DFT results

[GGA-PBEsol] Ta3WMo8 (001) surface in Immm, 14.3 Å thick: electron work function = 4.14 eV
[r2SCAN+D3(BJ)] 4H hexagonal Ag (11-20) surface, 4.3 Å thick: electron work function = 4.26 eV; vs experiment: Ag (Fm-3m): work function 4.64 eV
[r²SCAN] ScNb2B4 (100) surface in Immm, 7.8 Å thick: electron work function = 3.83 eV
[r²SCAN] Pd5Ni (110) surface in P4/mmm, 5.8 Å thick: electron work function = 4.94 eV
[MS-PBEl] Ca2Pd6Ga (001) surface in C2/m, 17.6 Å thick: electron work function = 4.67 eV
[r2SCAN+rVV10] NbPd2 (110) surface in I4/mmm, 4.7 Å thick: electron work function = 4.65 eV
[r2SCAN+D3(BJ)+SOC] Ta2Nb5 in I4/mmm, (110) surface, 11.6 Å film: electron work function = 4.69 eV
[HSE] La3Mn2N5 (010) surface in Immm, 7.5 Å thick (remark: not the ground state): electron work function = 2.82 eV
[r²SCAN] Pd7Ni5, film, in (100) orientation,, thickness t ≈ 11 Å: electron work function = 4.87 eV
[GGA-PBEsol] MgNiSi (010) surface in Pnma, 7.9 Å thick: electron work function = 4.39 eV
[BEEF-vdW] Zr2TiAl3 in P63/mmc, (10-10) surface, 9.3 Å film: electron work function = 4.03 eV
[LDA] CaMgLa2 in P4mm, (110) surface, 7.8 Å film: electron work function = 2.97 eV
[r²SCAN] TiPd4 (001) surface in I4/m, 5.8 Å thick: electron work function = 4.41 eV
[TM] NiAuSn6 (10-10) surface in R-3, 9.2 Å thick: electron work function = 4.04 eV
[r2SCAN+rVV10] NbPdSi in P-62m, (10-10) surface, 9.2 Å film: electron work function = 4.44 eV
[HSE] Au6Ag5Sn, film, in (010) orientation,, ~9 Å thick ({11-20} of the parent hexagonal lattice), outermost Ag replaced by Li: electron work function = 3.65 eV
[GGA-PBEsol] MgAg2Cu (100) surface in I-4m2, 9.8 Å thick: electron work function = 4.06 eV
[GGA-PBEsol] TiV5 (110) surface in C2/m, 7.3 Å thick: electron work function = 3.93 eV
[LDA] HfSnS2Te2 in P2/m, free-standing 2D crystal, 1 layer thick (remark: doubtful): electron work function = 5.66 eV
[r²SCAN] TaNi3 (0001) surface in R-3m, 6.4 Å thick: electron work function = 4.97 eV
[r²SCAN] ScIrAl2 (001) surface in Cmcm, 7.0 Å thick: electron work function = 4.03 eV
[r²SCAN] Sc2RuNi in P4/mmm, (110) surface, 6.7 Å film: electron work function = 4.05 eV
[HSE] VB3 (11-20) surface in R-3m, 7.3 Å thick: electron work function = 4.84 eV
[r²SCAN] orthorhombic Co2Si (110) surface, 8.8 Å thick: electron work function = 4.61 eV